We ran r2SCAN+U on F5FeRb2 (Pnma) (at 300 K) and found that its lattice thermal conductivity is 0.83 W/(m K), its isotopically pure lattice thermal conductivity is 0.84 W/(m K), its lattice thermal conductivity in 100 nm grains is 0.78 W/(m K), its lattice thermal diffusivity is 0.37 mm²/s, its isochoric heat capacity is 2.24 MJ/(m³ K) and its heat capacity weighted anharmonic linewidth percent of frequency is 6.5.

When Sc2Te3 (R-3) (at 600 K) is calculated with r2SCAN+rVV10, the lattice thermal conductivity is 1.7 W/(m K), the isotopically pure lattice thermal conductivity is 1.8 W/(m K), the lattice thermal conductivity in 100 nm grains is 1.3 W/(m K), the lattice thermal diffusivity is 1.3 mm²/s, the isochoric heat capacity is 1.37 MJ/(m³ K) and the heat capacity weighted anharmonic linewidth percent of frequency is 3.7.